Formula, Case, Functional, Remark, Electron energy at the ionization cross section maximum [eV]
gaseous AsH2, name: arsenic dihydride, binary-encounter-Bethe (BEB) theory on G0W0 levels//ωB97X-D3(BJ), not checked against measurements, 54
gaseous Ge(OH)(dmap), name: (1-dimethylamino-2-propoxo)(hydroxo)germanium, binary-encounter-Bethe (BEB) theory on G0W0 levels//ωB97X-D3(BJ), not checked against measurements, 76
gaseous Ca(allyl)2, name: bis(allyl)calcium, binary-encounter-Bethe (BEB) theory on G0W0 levels//ωB97X-D3(BJ), not checked against measurements, 65
gaseous GaMe(SiMe3), name: methyl(trimethylsilyl)gallium, binary-encounter-Bethe (BEB) theory on G0W0 levels//ωB97X-D3(BJ), not checked against measurements, 66
gaseous GeF(hmds), name: (bis(trimethylsilyl)amido)fluorogermanium, binary-encounter-Bethe (BEB) theory on G0W0 levels//ωB97X-D3(BJ), not checked against measurements, 72
gaseous MgH(OiPr), name: hydrido(isopropoxo)magnesium, binary-encounter-Bethe (BEB) theory on G0W0 levels//ωB97X-D3(BJ), not checked against measurements, 70
gaseous AlF3, name: aluminium trifluoride, binary-encounter-Bethe (BEB) theory on G0W0 levels//ωB97X-D3(BJ), not checked against measurements, 112
gaseous SiH4, name: silane, binary-encounter-Bethe (BEB) theory on G0W0 levels//ωB97X-D3(BJ), not checked against measurements, 60